Ca2Pb7F18 in P42/mnm by DFT (r2SCAN) => static relative permittivity 22
Tc₄O₁₁F₆ in P1̄ by hybrid DFT (HSE06) => calculated smallest direct band-gap energy E_g,dir 2.28 eV
Mg₂CaP₂ in P3̄m1 by an optimally tuned hybrid (PBE-based) => calculated optimally tuned hybrid-functional separation between the lowest direct gap and the fundamental gap 1.13 eV, tuned short-range Hartree–Fock exchange fraction 26.3 %, spatial spread of the Wannier orbital on which the hybrid functional is tuned 3.02 Å²
NaIrSnH6 in F-43m by DFT (r2SCAN) => E_f -0.1 eV per atom